{"compound": "diamond cubic Si", "space_group": "Fd-3m", "system": "Pt on Si's site next to interstitial H, net spin 1 μB at charge 0 and 0 μB at charge -1", "method": "HSE", "remark": "the spin is unsure; such values missed their lab check", "relaxation energy in charge state 0, from the equilibrium geometry of charge state -1 [eV]": 0.15, "Huang–Rhys S of the final charge state 0 after a vertical transition at the geometry of charge state -1": 13, "effective vibrational energy ħΩ of the charge 0 state along the 0/-1 configuration coordinate [meV]": 11, "relaxation energy in charge state -1, from the equilibrium geometry of charge state 0 [eV]": 0.14, "Huang–Rhys S of the final charge state -1 after a vertical transition at the geometry of charge state 0": 9.7, "effective vibrational energy ħΩ of the charge -1 state along the 0/-1 configuration coordinate [meV]": 15}
{"compound": "ordered Hf0.5Zr0.5O2", "space_group": "Pc", "system": "substitutional Co on the Hf site, total magnetic moment 5 μB for q = 0 and 4 μB for q = -1", "method": "DD-r2SCAN", "remark": "the same atoms are lower as another defect; such values missed their lab check", "relaxation energy in charge state 0, from the equilibrium geometry of charge state -1 [eV]": 1.11, "Huang–Rhys S of the final charge state 0 after a vertical transition at the geometry of charge state -1": 32, "effective vibrational energy ħΩ of the charge 0 state along the 0/-1 configuration coordinate [meV]": 29, "relaxation energy in charge state -1, from the equilibrium geometry of charge state 0 [eV]": 1.26, "Huang–Rhys S of the final charge state -1 after a vertical transition at the geometry of charge state 0": 34, "effective vibrational energy ħΩ of the charge -1 state along the 0/-1 configuration coordinate [meV]": 32}
{"compound": "4H-silicon carbide", "system": "Co interstitial, overall spin moment 2 μB when the defect charge is +1, 1 μB when it is 0, metastable arrangement when it is +1", "method": "HSE", "remark": "one charge is never the lowest (negative U); such values missed their lab check", "relaxation energy in charge state +1, from the equilibrium geometry of charge state 0 [eV]": 0.47, "Huang–Rhys S of the final charge state +1 after a vertical transition at the geometry of charge state 0": 12, "effective vibrational energy ħΩ of the charge +1 state along the +1/0 configuration coordinate [meV]": 32, "relaxation energy in charge state 0, from the equilibrium geometry of charge state +1 [eV]": 0.46, "Huang–Rhys S of the final charge state 0 after a vertical transition at the geometry of charge state +1": 12, "effective vibrational energy ħΩ of the charge 0 state along the +1/0 configuration coordinate [meV]": 32}
{"compound": "alpha-Al2O3", "space_group": "R-3c", "system": "Ru on Al's site, net spin 0 μB at charge -1 and 1 μB at charge -2", "method": "r²SCAN", "remark": "one charge is never the lowest (negative U); such values missed their lab check", "relaxation energy in charge state -1, from the equilibrium geometry of charge state -2 [eV]": 1.68, "Huang–Rhys S of the final charge state -1 after a vertical transition at the geometry of charge state -2": 24, "effective vibrational energy ħΩ of the charge -1 state along the -1/-2 configuration coordinate [meV]": 64, "effective vibrational energy ħΩ of the charge -2 state along the -1/-2 configuration coordinate [meV]": 57, "full width at half maximum of the emission band at 0 K for hole capture at charge -2 [eV]": 0.80}
{"compound": "HfSiO4", "space_group": "I41/amd", "system": "Al on Si's site, net spin 2 μB at charge +1 and 1 μB at charge 0", "method": "HSE", "remark": "the same atoms are lower as another defect; from an extrapolated curve; such values missed their lab check", "relaxation energy in charge state +1, from the equilibrium geometry of charge state 0 [eV]": 0.93, "Huang–Rhys S of the final charge state +1 after a vertical transition at the geometry of charge state 0": 26}
{"compound": "hexagonal lanthana", "space_group": "P-3m1", "system": "La-site vacancy, overall spin moment 0 μB when the defect charge is -1, 1 μB when it is -2, metastable arrangement when it is -2", "method": "HSE", "remark": "a lower electronic state was found; one charge is never the lowest (negative U); such values missed their lab check", "relaxation energy in charge state -1, from the equilibrium geometry of charge state -2 [eV]": 2.66, "relaxation energy in charge state -2, from the equilibrium geometry of charge state -1 [eV]": 3.36}
{"compound": "monoclinic HfO2", "space_group": "P21/c", "system": "interstitial H next to interstitial N, net spin 1 μB at charge +1 and 0 μB at charge 0, in a metastable form at charge +1", "method": "DD-r2SCAN", "remark": "one charge is never the lowest (negative U); such values missed their lab check", "relaxation energy in charge state +1, from the equilibrium geometry of charge state 0 [eV]": 1.48, "Huang–Rhys S of the final charge state +1 after a vertical transition at the geometry of charge state 0": 54, "effective vibrational energy ħΩ of the charge +1 state along the +1/0 configuration coordinate [meV]": 23, "relaxation energy in charge state 0, from the equilibrium geometry of charge state +1 [eV]": 1.89, "Huang–Rhys S of the final charge state 0 after a vertical transition at the geometry of charge state +1": 53, "effective vibrational energy ħΩ of the charge 0 state along the +1/0 configuration coordinate [meV]": 33}
{"compound": "β-silicon nitride", "system": "substitutional vanadium on the Si site, total magnetic moment 0 μB for q = +1 and 1 μB for q = 0", "method": "r²SCAN", "remark": "such values missed their lab check", "relaxation energy in charge state +1, from the equilibrium geometry of charge state 0 [eV]": 0.62, "Huang–Rhys S of the final charge state +1 after a vertical transition at the geometry of charge state 0": 6.7, "effective vibrational energy ħΩ of the charge +1 state along the +1/0 configuration coordinate [meV]": 81, "relaxation energy in charge state 0, from the equilibrium geometry of charge state +1 [eV]": 0.65, "Huang–Rhys S of the final charge state 0 after a vertical transition at the geometry of charge state +1": 7.0, "effective vibrational energy ħΩ of the charge 0 state along the +1/0 configuration coordinate [meV]": 83}
{"compound": "alpha-quartz silicon dioxide", "space_group": "P3221", "system": "substitutional Au on the Si site, total magnetic moment 0 μB for q = -1 and 1 μB for q = -2", "method": "HSE", "remark": "a lower electronic state was found; such values missed their lab check", "relaxation energy in charge state -1, from the equilibrium geometry of charge state -2 [eV]": 1.99, "relaxation energy in charge state -2, from the equilibrium geometry of charge state -1 [eV]": 2.20}
{"compound": "β-gallium(III) oxide", "space_group": "C2/m", "system": "substitutional C on the O site, O site type: 3 × Ga at mean 1.91 Å, spin polarization 1 μB at q = +3 and 0 μB at q = +2, metastable minimum used for q = +3", "method": "HISS", "remark": "it has rearranged away from the named sites; one charge is never the lowest (negative U); such values missed their lab check", "relaxation energy in charge state +3, from the equilibrium geometry of charge state +2 [eV]": 1.47, "Huang–Rhys S of the final charge state +3 after a vertical transition at the geometry of charge state +2": 41, "effective vibrational energy ħΩ of the charge +3 state along the +3/+2 configuration coordinate [meV]": 32, "relaxation energy in charge state +2, from the equilibrium geometry of charge state +3 [eV]": 1.65, "Huang–Rhys S of the final charge state +2 after a vertical transition at the geometry of charge state +3": 38, "effective vibrational energy ħΩ of the charge +2 state along the +3/+2 configuration coordinate [meV]": 39}
{"compound": "IGZO", "space_group": "P2/m", "system": "vacancy–Al defect pair (V_O–Al_Zn), cation-ordered model, O sublattice site surrounded by 3 In + 1 Zn at 2.12 Å on average, spin moment 1 μB at charge +2 and 0 μB at charge +1, higher-energy local minimum at charge +1", "method": "HSE", "remark": "one charge is never the lowest (negative U); the pair isn't bound at some charges; such values missed their lab check", "relaxation energy in charge state +2, from the equilibrium geometry of charge state +1 [eV]": 0.94, "Huang–Rhys S of the final charge state +2 after a vertical transition at the geometry of charge state +1": 39, "effective vibrational energy ħΩ of the charge +2 state along the +2/+1 configuration coordinate [meV]": 19, "relaxation energy in charge state +1, from the equilibrium geometry of charge state +2 [eV]": 0.70, "Huang–Rhys S of the final charge state +1 after a vertical transition at the geometry of charge state +2": 25, "effective vibrational energy ħΩ of the charge +1 state along the +2/+1 configuration coordinate [meV]": 20}
{"compound": "wurtzite GaN", "space_group": "P63mc", "system": "Re on Ga's site, net spin 1 μB at charge +1 and 0 μB at charge 0", "method": "DD-r2SCAN", "remark": "such values missed their lab check", "relaxation energy in charge state +1, from the equilibrium geometry of charge state 0 [eV]": 0.53, "Huang–Rhys S of the final charge state +1 after a vertical transition at the geometry of charge state 0": 12, "effective vibrational energy ħΩ of the charge +1 state along the +1/0 configuration coordinate [meV]": 37, "relaxation energy in charge state 0, from the equilibrium geometry of charge state +1 [eV]": 0.51, "Huang–Rhys S of the final charge state 0 after a vertical transition at the geometry of charge state +1": 12, "effective vibrational energy ħΩ of the charge 0 state along the +1/0 configuration coordinate [meV]": 36}
{"compound": "zinc blende Si0.5Ge0.5", "system": "Zn interstitial, ordered alloy, total magnetic moment 0 μB for q = +2 and 1 μB for q = +1", "method": "DD-r2SCAN", "remark": "such values missed their lab check", "relaxation energy in charge state +2, from the equilibrium geometry of charge state +1 [eV]": 0.02, "Huang–Rhys S of the final charge state +2 after a vertical transition at the geometry of charge state +1": 0.58, "effective vibrational energy ħΩ of the charge +2 state along the +2/+1 configuration coordinate [meV]": 26, "relaxation energy in charge state +1, from the equilibrium geometry of charge state +2 [eV]": 0.01, "Huang–Rhys S of the final charge state +1 after a vertical transition at the geometry of charge state +2": 0.58, "effective vibrational energy ħΩ of the charge +1 state along the +2/+1 configuration coordinate [meV]": 26}
{"compound": "zinc-blende ZnS", "space_group": "F-43m", "system": "Sn on Zn's site, net spin 0 μB at charge +2 and 1 μB at charge +1", "method": "DD-r2SCAN", "remark": "such values missed their lab check", "relaxation energy in charge state +2, from the equilibrium geometry of charge state +1 [eV]": 0.74, "Huang–Rhys S of the final charge state +2 after a vertical transition at the geometry of charge state +1": 21, "effective vibrational energy ħΩ of the charge +2 state along the +2/+1 configuration coordinate [meV]": 35, "relaxation energy in charge state +1, from the equilibrium geometry of charge state +2 [eV]": 0.78, "Huang–Rhys S of the final charge state +1 after a vertical transition at the geometry of charge state +2": 24, "effective vibrational energy ħΩ of the charge +1 state along the +2/+1 configuration coordinate [meV]": 32}
{"compound": "diamond-cubic Ge", "space_group": "Fd-3m", "system": "C on Ge's site next to a vacancy of Ge, net spin 1 μB at charge -1 and 2 μB at charge -2", "method": "DD-r2SCAN", "remark": "the spin is unsure; depends on the cell's size; such values missed their lab check", "relaxation energy in charge state -1, from the equilibrium geometry of charge state -2 [eV]": 0.04, "Huang–Rhys S of the final charge state -1 after a vertical transition at the geometry of charge state -2": 4.1, "effective vibrational energy ħΩ of the charge -1 state along the -1/-2 configuration coordinate [meV]": 9, "relaxation energy in charge state -2, from the equilibrium geometry of charge state -1 [eV]": 0.06, "Huang–Rhys S of the final charge state -2 after a vertical transition at the geometry of charge state -1": 6.1, "effective vibrational energy ħΩ of the charge -2 state along the -1/-2 configuration coordinate [meV]": 9}
{"compound": "B4 zinc(II) oxide", "system": "substitutional N on the O site, total magnetic moment 2 μB for q = +1 and 1 μB for q = 0", "method": "DD-r2SCAN", "remark": "one charge is never the lowest (negative U); such values missed their lab check", "relaxation energy in charge state +1, from the equilibrium geometry of charge state 0 [eV]": 0.68, "Huang–Rhys S of the final charge state +1 after a vertical transition at the geometry of charge state 0": 27, "effective vibrational energy ħΩ of the charge +1 state along the +1/0 configuration coordinate [meV]": 20, "relaxation energy in charge state 0, from the equilibrium geometry of charge state +1 [eV]": 1.02, "Huang–Rhys S of the final charge state 0 after a vertical transition at the geometry of charge state +1": 31, "effective vibrational energy ħΩ of the charge 0 state along the +1/0 configuration coordinate [meV]": 29}
{"compound": "2H-aluminum nitride", "system": "substitutional Ru on the Al site, total magnetic moment 1 μB for q = 0 and 2 μB for q = -1", "method": "r²SCAN", "remark": "the spin is unsure; such values missed their lab check", "relaxation energy in charge state 0, from the equilibrium geometry of charge state -1 [eV]": 0.66, "Huang–Rhys S of the final charge state 0 after a vertical transition at the geometry of charge state -1": 8.6, "effective vibrational energy ħΩ of the charge 0 state along the 0/-1 configuration coordinate [meV]": 67, "relaxation energy in charge state -1, from the equilibrium geometry of charge state 0 [eV]": 0.67, "Huang–Rhys S of the final charge state -1 after a vertical transition at the geometry of charge state 0": 9.0, "effective vibrational energy ħΩ of the charge -1 state along the 0/-1 configuration coordinate [meV]": 65}
{"compound": "monoclinic ZrO2", "space_group": "P21/c", "system": "Ge on Zr's site, net spin 0 μB at charge 0 and 1 μB at charge -1", "method": "HISS", "remark": "one charge is never the lowest (negative U); such values missed their lab check", "relaxation energy in charge state 0, from the equilibrium geometry of charge state -1 [eV]": 2.18, "Huang–Rhys S of the final charge state 0 after a vertical transition at the geometry of charge state -1": 47, "effective vibrational energy ħΩ of the charge 0 state along the 0/-1 configuration coordinate [meV]": 44, "effective vibrational energy ħΩ of the charge -1 state along the 0/-1 configuration coordinate [meV]": 30}
{"compound": "C", "space_group": "Fd-3m", "system": "Fe on C's site, net spin 1 μB at charge +1 and 0 μB at charge 0", "method": "HISS", "remark": "such values missed their lab check", "relaxation energy in charge state +1, from the equilibrium geometry of charge state 0 [eV]": 0.06, "Huang–Rhys S of the final charge state +1 after a vertical transition at the geometry of charge state 0": 0.52, "effective vibrational energy ħΩ of the charge +1 state along the +1/0 configuration coordinate [meV]": 123, "relaxation energy in charge state 0, from the equilibrium geometry of charge state +1 [eV]": 0.07, "Huang–Rhys S of the final charge state 0 after a vertical transition at the geometry of charge state +1": 0.52, "effective vibrational energy ħΩ of the charge 0 state along the +1/0 configuration coordinate [meV]": 127}